Simulation summary

Task: estimate the r2SCAN with HSE06 band edges result for a Sb-for-Al substitution in cubic GaAl3P4 [No. 215] (alloy with ordered site occupancies).
Answer: highest stable charge 2 e and lowest stable charge 0.00 e

Q: What does r²SCAN give for the N vacancy neighboring a Ca-for-Ga substitution in hexagonal GaN (lowest formation energy configuration for each q) (remark: not checked against measurements)?
A: The lowest principal value of the elastic dipole (positive if it expands the crystal) (charge +2, Fermi level at the valence band top) is 11.7 eV, the middle principal value of the elastic dipole (positive if it expands the crystal) (charge +2, Fermi level at the valence band top) is 21.0 eV and the highest principal value of the elastic dipole (positive if it expands the crystal) (charge +2, Fermi level at the valence band top) is 21.7 eV.

Task: estimate the HSE06 on r2SCAN geometries result for an O atom (bonded to 4 Zn; 3.47 Å from the defect) at an O vacancy (charge 0; the missing O was bonded to 1 Ga and 2 Zn; nearest metals Ga at 1.4 Å, Zn at 1.5 Å, Zn at 2.1 Å, Zn at 3.1 Å and In at 3.5 Å) in a-InGaZnO (In:Ga:Zn = 2:1:3) (remark: such values missed their lab check; a learned potential made the glass).
Answer: quadrupole coupling C_Q of ¹⁷O 3.36 MHz

Q: What does LAK on r2SCAN geometries give for an O atom (bonded to 4 In; 2.99 Å from the defect) (the lower in coupling of 2 such) at an O vacancy with one H 2.8 Å away (charge -1; as H on metal; the missing O was bonded to 2 In and 1 Zn; the metals nearest to the vacant site are In at 1.8 Å, Zn at 1.9 Å, In at 2.5 Å, Zn at 2.7 Å and In at 3.6 Å) in amorphous In-Zn oxide (In:Zn = 5:1) (remark: such values missed their lab check; a learned potential made the glass; it may ionize in a larger cell; metals trap two of the electrons, and in HSE06 such forms are almost never as stable as charge +1)?
A: The quadrupole coupling C_Q of ¹⁷O is -1.69 MHz.

Q: What does HSE06 on r2SCAN geometries give for a Zn atom (bonded to 6 O; 3.82 Å from the defect) at an O vacancy holding one H (charge +1; as H on metal; the missing O was bonded to 2 Ga and 2 Zn; nearest metals Ga at 1.8 Å, Ga at 2.1 Å, Zn at 2.4 Å, Zn at 2.4 Å and Zn at 3.5 Å) in amorphous Ga-Zn oxide (Ga:Zn = 1:1) (remark: such values missed their lab check; a learned potential made the glass)?
A: The quadrupole coupling C_Q of ⁶⁷Zn is 15.2 MHz.

Task: estimate the LAK with a full core hole on r2SCAN geometries result for an O atom (neighbours Ga at 1.83 Å (which has 4 O), Ga at 1.97 Å (5 O), In at 2.16 Å (5 O); 3.82 Å from the defect) at an O vacancy (charge 0; the missing O was bonded to 1 Ga and 2 Zn; nearest metals Zn at 1.5 Å, Ga at 1.7 Å, Zn at 1.9 Å, Ga at 3.2 Å and In at 3.6 Å) in a-InGaZnO (In:Ga:Zn = 1:4:1) (convolved with a 1 eV broadening function, energies calibrated on the observed peak of ZnO) (remark: not checked against measurements; a learned potential made the glass; includes a lasting rearrangement of the glass).
Answer: peak cross-section of the O K-edge absorption (1st of 2 peaks) 1.09 Mb and peak cross-section of the O K-edge absorption (2nd of 2 peaks) 0.71 Mb

Q: What does LAK with a full core hole on r2SCAN geometries give for an O atom (neighbours Ga at 1.81 Å (which has 4 O), In at 2.09 Å (5 O), In at 2.13 Å (6 O)) in non-crystalline In-Ga oxide of metal composition In:Ga = 3:1 (defect-free, melt-quenched sample 5, broadened by 1 eV, energy scale aligned to the experimental peak of ZnO) (remark: such values missed their lab check; a learned potential made the glass)?
A: The onset of the O K-edge absorption (where the cross-section reaches 0.25 Mb) is 532.20 eV, the centroid of the O K-edge absorption (over 528 to 548 eV) is 538.36 eV, the peak energy of the O K-edge absorption (1st of 3 peaks) is 533.8 eV, the peak energy of the O K-edge absorption (2nd of 3 peaks) is 537.8 eV and the peak energy of the O K-edge absorption (3rd of 3 peaks) is 540.6 eV.

Task: estimate the r²SCAN result for vacancy-mediated S diffusion on the N sublattice in cubic BN [No. 216] (path: the lowest for long-range travel, charge +2) (remark: the pair may not be bound; a rival form or path lies close; not checked against measurements).
Answer: migration barrier at a hydrostatic volume change of -1.5% 7.417 eV, migration barrier at a hydrostatic volume change of +1.5% 7.158 eV, migration barrier at -2% biaxial strain in the (001) plane in the most favourable orientation 6.871 eV, migration barrier at +2% biaxial strain in the (001) plane in the most favourable orientation 6.534 eV, migration barrier at -1% strain under uniaxial stress along [110] in the most favourable orientation 7.217 eV and migration barrier at +1% strain under uniaxial stress along [110] in the most favourable orientation 7.090 eV

In the lab, MgO (Fm-3m) shows a defect level below the conduction band of 3.31 eV (for Fe, donor, Fe2+ to Fe3+ on Mg site, thermal ionisation, bulk) and a defect level below the conduction band of 3.31 eV (for Fe, donor, Fe2+/Fe3+ on Mg site, thermal ionisation, bulk).
Q: What does HSE give for Fe on Mg's site in MgO [Fm-3m] (net spin 4 μB at charge +2 and 5 μB at charge +1)?
A: The transition level above valence band (+2/+1) is 0.23 eV and the transition level below conduction band (+2/+1) is 6.31 eV.

Task: estimate the PBEsol ΔSCF on r2SCAN geometries result for a native O interstitial neighboring a Si-for-Al substitution in alpha-Al2O3 (charge -3, atom: Al with 6 O at 1.92 to 2.26 Å and 1 Si at 2.40 Å, 2.4 Å from the defect) (remark: such values missed their lab check, which had only other elements).
Answer: core-level Al 2p binding-energy shift (relative to the perfect crystal) -1.30 eV

Task: estimate the r2SCAN+rVV10 result for a 5-atom Pd cluster on Rh(111) (lowest form found, unreacted with the surface) (remark: this method missed its lab check; the program warned about an electronic state; the slab's magnetism may be an artefact; this method wrongly makes the bulk metal magnetic).
Answer: energy per atom relative to the bulk metal 0.33 eV

Q: What does transition-state theory with Eckart tunneling on ωB97M-V//ωB97X-D3(BJ) give for the gas-phase abstraction SiH(CH3)3 + NH2 → SiH(CH2)(CH3)2 + NH3?
A: The log10 of the rate constant in cm³ molecule⁻¹ s⁻¹ (100 °C, high-pressure limit) is -16.9, the log10 of the rate constant in cm³ molecule⁻¹ s⁻¹ (200 °C, high-pressure limit) is -16.2, the log10 of the rate constant in cm³ molecule⁻¹ s⁻¹ (300 °C, high-pressure limit) is -15.7 and the log10 of the rate constant in cm³ molecule⁻¹ s⁻¹ (400 °C, high-pressure limit) is -15.2.